Simulation summary

Within LDA, the TiNbO4(100) surface (space group Imm2, orthorhombic) (3.9 Å film) (remark: doubtful: it includes the strain energy of another functional's geometry) is found to have a surface formation energy of 0.65 J/m2.

the TiNiGe2(100) surface (space group Pmn21, orthorhombic) (5.8 Å film) was studied in PBEsol, where its surface formation energy equals 1.33 J/m2.

Within PBE, the Rb2SnO2(100) surface (space group P212121, orthorhombic) (11.8 Å film) is found to have a surface formation energy of 0.09 J/m2.

the cubic VC(001) surface (18.5 Å film) was studied in LDA (remark: doubtful: it includes the strain energy of another functional's geometry), where its surface formation energy equals 1.79 J/m2. Experiment gives VC (Fm-3m) a mean surface energy of 1.35 J/m².

the wurtzite-derived MgGeN2(100) surface (13.9 Å film) was studied in LAK (remark: doubtful: it includes the strain energy of another functional's geometry), where its surface formation energy equals 1.83 J/m2.

the InGaBAs3(11-20) surface (space group P3m1, trigonal) (3.9 Å film) was studied in PET-OMAD-S (machine-learned potential), where its surface formation energy equals 0.33 J/m2.

Within PBEsol, the HgSb4(001) surface (space group P21/c, monoclinic) (9.5 Å film) (remark: doubtful: it includes the strain energy of another functional's geometry) is found to have a surface formation energy of 0.43 J/m2.

Within MACE-MPA-0 (machine-learned potential), the MnFePtNi(11-20) surface (space group R3m, rhombohedral) (8.0 Å film) (remark: not the ground state) is found to have a surface formation energy of 2.05 J/m2.

the Ta2VC3(001) surface (space group Immm, orthorhombic) (14.0 Å film) was studied in PBE, where its surface formation energy equals 3.45 J/m2.

Within MEAM (force field), the (10-11) surface of hcp Cu (space group P63/mmc) (3.9 Å film) is found to have a surface formation energy of 1.26 J/m2. In the lab, Cu (fcc, Fm-3m) shows a mean surface energy of 1.75 J/m².

the MgSnAs2(11-20) surface (space group R3m, rhombohedral) (8.6 Å film) was studied in PBEsol, where its surface formation energy equals 0.53 J/m2.

The (010) surface of HfSnO4 (space group Cmmm) (6.9 Å film) was studied in SevenNet-0 (machine-learned potential), where its surface formation energy equals 0.90 J/m2.

the Ga2NP(11-20) surface (space group R3m, rhombohedral) (7.1 Å film) was studied in PBE, where its surface formation energy equals 0.44 J/m2.

The (0001) surface of ilmenite-type MgSnO3 (space group R-3) (14.1 Å film) was studied in revPBE+D3(BJ) (remark: doubtful: it includes the strain energy of another functional's geometry), where its surface formation energy equals 1.58 J/m2.

Within PBEsol, the HfTaSi2(11-20) surface (space group R-3m, rhombohedral) (3.7 Å film) is found to have a surface formation energy of 1.98 J/m2.

The (010) surface of In4AlSb5 (space group Cm) (9.1 Å film) was studied in r2SCAN, where its surface formation energy equals 0.46 J/m2.

Within PET-MAD-S 1.6 (machine-learned potential), the MgZn2-type ZrRe2(10-10) surface (9.2 Å film) is found to have a surface formation energy of 2.93 J/m2.

Within PET-OMAD-S (machine-learned potential), the ZrN(10-10) surface (space group P63/mmc, hexagonal) (11.1 Å film) is found to have a surface formation energy of 1.72 J/m2.

the Ti2CSi(100) surface (space group Pmn21, orthorhombic) (7.5 Å film) was studied in PBE, where its surface formation energy equals 1.96 J/m2.

Within PBEsol, the Mg3H2Cl4(100) surface (space group I4/mmm, tetragonal) (3.6 Å film) is found to have a surface formation energy of 0.29 J/m2.

the cubic InP(110) surface (space group F-43m, cubic) (12.6 Å film) was studied in LDA (VWN) (remark: doubtful: it includes the strain energy of another functional's geometry), where its surface formation energy equals 0.76 J/m2. In experiments on it, the surface energy is 0.86 J/m² ((110) face, fracture surface energy).

The (010) surface of Ga2GeSiO7 (space group Cm) (12.2 Å film) was studied in LDA (remark: doubtful: it includes the strain energy of another functional's geometry), where its surface formation energy equals 1.84 J/m2.

Within rev-vdW-DF2, the PtSeTe(010) surface (space group Cm, monoclinic) (5.9 Å film) (remark: doubtful: it includes the strain energy of another functional's geometry) is found to have a surface formation energy of 0.93 J/m2.

Within LDA, the Mn2GaSi(100) surface (space group Pmn21, orthorhombic) (3.8 Å film) (remark: doubtful: it includes the strain energy of another functional's geometry) is found to have a surface formation energy of 1.89 J/m2.